Calculated properties

## o-SiP
r2SCAN+rVV10 results
heat of formation: -0.17 eV per atom
experiment: formation enthalpy -62 kJ/mol (298 K, relative to white phosphorus)

## monoclinic PSe in P2₁/c
r2SCAN+rVV10 results
heat of formation: -0.08 eV per atom

## cubic ordered V₃Ge₀.₅Si₀.₅ in Pm3̄, no spin
DFT-r2SCAN results
heat of formation: -0.45 eV per atom

## rhombohedral Zn₂Sc₂O₅ in R3m
DFT-r2SCAN results
heat of formation: -2.77 eV per atom

## monoclinic CaB₂N₂H₁₀ in C2
r2SCAN+rVV10 results
heat of formation: -0.50 eV per atom

## orthorhombic Cd₂ZnTe₂Se in Cmc2₁
DFT-HSE06 results
heat of formation: -0.65 eV per atom

## Rh7Bi4S4 in C2/m
r2SCAN+rVV10 results
heat of formation: -0.41 eV per atom

## orthorhombic RbSbClF₃ in Pbca
DFT-r2SCAN results
heat of formation: -2.44 eV per atom

## orthorhombic Ca₂Rh₃As₃ in Immm
DFT-r2SCAN results
heat of formation: -0.91 eV per atom

## orthorhombic Sr₂PO₃N in Pnma
DFT-r2SCAN results
heat of formation: -2.65 eV per atom

## TbNbO4 in C2/c
r2SCAN+rVV10 results
heat of formation: -3.54 eV per atom

## monoclinic KCu₃S₂ in C2/m
r2SCANh results
heat of formation: -0.63 eV per atom

## YIr2In7 in I4/mmm
r2SCAN+rVV10 results
heat of formation: -0.40 eV per atom

## inverse perovskite Yb₃PbO
DFT-r2SCAN results
heat of formation: -1.71 eV per atom

## orthorhombic ZnGaON in Pmc2₁
DFT-HSE06 results
heat of formation: -0.98 eV per atom

## tetragonal Sr₂AlO₃Br in P4/nmm
DFT-r2SCAN results
heat of formation: -3.05 eV per atom

## orthorhombic TiGeO₄ in Cmmm
r2SCAN+rVV10 results
heat of formation: -2.63 eV per atom

## monoclinic C₄O₈N₈Cl₄ in P2₁/c
r2SCAN+rVV10 results
heat of formation: 0.08 eV per atom

## orthorhombic PtSbP in Pbca, no spin
r2SCAN+rVV10 results
heat of formation: -0.57 eV per atom

## ErNiIn in P-62m
r2SCAN+rVV10 results
heat of formation: -0.58 eV per atom

## rhombohedral Hf₆ON in R3̄
r2SCAN+rVV10 results
heat of formation: -1.29 eV per atom

## orthorhombic YFeAl₄ in Pmma
DFT-r2SCAN results
heat of formation: -0.39 eV per atom

## V3SiC2 in P63/mmc
DFT-PBEsol results
heat of formation: -0.59 eV per atom

## tetragonal AcIr₂In₂ in I4/mmm
r2SCAN+rVV10 results
heat of formation: -0.55 eV per atom